The (100) surface of MgMnGe in P4/nmm (5.7 Å film) was studied in r2SCAN+rVV10 (remark: doubtful: it includes the strain energy of another functional's geometry), where its surface energy per unit area equals 1.43 J m-2. Au substituting for Ru (site 4 of 6) in MoRu6Co3 in P3m1 (4.17% Au) was studied in rVV10, where its DOS near E_F (about ±0.4 eV) equals 1.086 states/eV per atom, its spin polarization near the Fermi level equals -7.42 %, its cell spin magnetic moment equals 13.68 Bohr magnetons and its highest spin magnetic moment among all atomic sites equals 1.359 Bohr magnetons. Sc₄AsSe₄ (0 0 1) in #87 (10.8 Å thick layer) was studied in MACE-MPA-0 (machine-learned potential), where its surface energy per unit area equals 0.38 J m-2. Within rev-vdW-DF2, a Cᵢ⁰ center in SrPt₆Ga₄ in #187 (33 atoms per supercell) is found to have a DOS near E_F (about ±0.4 eV) of 0.377 states/eV per atom. A Lu_Ir center in IrN₂ in #14 (on 1 of 12 sublattice sites) was studied in HSE, where its theoretical largest spacing between adjacent energy levels near the Fermi level equals 0.447 eV and its theoretical E_LUMO − E_HOMO equals 0.447 eV. Within HSE, BaInP (1 0 0) in #62 (7.6 Å thick layer) is found to have a work function of 3.23 eV. A 2D slab of ScSbSe₂Te in #8 (1L) was studied in rVV10 (remark: doubtful), where its electron affinity (EA) equals 4.00 eV. Within HSE, a Vac_Mo⁰ center in ZrTiMoPd in #216 (relative to the pure elements, supercell of 32 atoms) (remark: doubtful: it includes the strain energy of another functional's geometry) is found to have an energy of formation of 0.99 eV. A Lu_Sn center in Ta₃Sn in #223 (on 1 of 8 sublattice sites) was studied in r²SCAN, where its DOS near E_F (about ±0.4 eV) equals 0.878 states/eV per atom. The (11-20) surface of BaNiGe2 in R-3m (4.1 Å film) was studied in HSEsol+SOC (remark: doubtful: it includes the strain energy of another functional's geometry), where its surface energy per unit area equals 0.87 J m-2. TiVC in #160 was studied in rVV10, where its DOS near E_F (about ±0.2 eV) equals 0.897 states/eV per atom and its average band velocity magnitude at E_F equals 2.616 10⁵ m/s. Within r2SCAN+rVV10, the (110) surface of RhPt2Ni2Al5 in P4/mmm (8.3 Å film) is found to have a work function of 4.91 eV. Within MACE-MPA-0 (machine-learned potential), a Vac_O⁰ center (site 4 of 8) in LiNb₃O₈ in #1 (relative to the pure elements, supercell of 36 atoms) is found to have an energy of formation of 3.90 eV. CoPd₂Ni₅ (0 0 1) in #71 (15.0 Å thick layer) was studied in r2SCAN+rVV10, where its DOS near E_F (about ±0.2 eV) equals 1.054 states/eV per atom, its spin polarization near the Fermi level equals -73.18 % and its highest spin magnetic moment among all atomic sites equals 1.996 Bohr magnetons. Si substituting for In (site 1 of 8) in In2PAs in Cm (1 in 16) was studied in r²SCAN, where its cell length a equals 13.97 angstrom, its b equals 4.264 angstrom, its c-axis lattice parameter equals 14.61 angstrom, its ⟨d⟩ from the doped site to its 4 NNs equals 2.384 angstrom and its atomic volume change ΔΩ/Ω_0 equals -1.088 %. BeH₂ (1 1 0) in #122 (13.9 Å thick layer) was studied in r²SCAN, where its surface energy per unit area equals 0.95 J m-2.